DFT results

[ωB97M-V/C-PCM//B3LYP-D4 with no outer waters and a literature proton hydration energy] the aqueous equilibrium [Ce(H3SiO4)2(H2O)6]⁺ ⇌ [Ce(H3SiO4)2(OH)(H2O)4] + H2O + H⁺, ligand, in any protonation state: silicate (remark: the same calculation in ωB97M-V/SMD missed its lab check): pKa at 25 °C = 10.8